{"compound": "kesterite copper magnesium tin selenide", "system": "element: Cu", "method": "r2SCAN, with a core hole", "mean Cu 2p3/2 binding energy with a core hole [eV]": 932.11, "range of the Cu 2p3/2 binding energies over the sites [eV]": 0.01}